{"compound": "PbCu2(TeO3)2Cl2", "space_group": "P21", "method": "r²SCAN+U", "Te–O nearest-neighbor distance [Å]": 1.87, "Cu–O nearest-neighbor distance [Å]": 1.92, "Cu–Cl nearest-neighbor distance [Å]": 2.31, "Pb–O nearest-neighbor distance [Å]": 2.46}
{"compound": "CsReH2Cl8", "space_group": "P-1", "method": "r²SCAN+rVV10", "H–Cl nearest-neighbor distance [Å]": 1.31, "Re–Cl nearest-neighbor distance [Å]": 2.30, "Cs–Cl nearest-neighbor distance [Å]": 3.55}
{"compound": "Sr6Sb2O11", "space_group": "P1", "method": "DFT (r2SCAN)", "Sb–O nearest-neighbor distance [Å]": 1.91, "Sr–O nearest-neighbor distance [Å]": 2.37}
{"compound": "MnNpF6", "space_group": "Fm-3m", "method": "r²SCAN+U", "Mn–F nearest-neighbor distance [Å]": 2.10, "Np–F nearest-neighbor distance [Å]": 2.17}
{"compound": "Ti2Ni2Cu", "space_group": "P4/mbm", "method": "DFT (r2SCAN)", "Ti–Ni nearest-neighbor distance [Å]": 2.40, "Ni–Cu nearest-neighbor distance [Å]": 2.62}
{"compound": "NbRh6Ir2", "space_group": "C2/m", "method": "DFT (r2SCAN)", "Rh–Ir nearest-neighbor distance [Å]": 2.66, "Nb–Rh nearest-neighbor distance [Å]": 2.68, "closest Rh–Rh contact distance [Å]": 2.68}
{"compound": "CaLaY14", "space_group": "Amm2", "method": "DFT (r2SCAN)", "closest Y–Y contact distance [Å]": 3.57, "Ca–Y nearest-neighbor distance [Å]": 3.64, "La–Y nearest-neighbor distance [Å]": 3.64}
{"compound": "Cr3FeP4", "space_group": "Pm", "method": "DFT (r2SCAN)", "Fe–P nearest-neighbor distance [Å]": 2.29, "Cr–P nearest-neighbor distance [Å]": 2.32}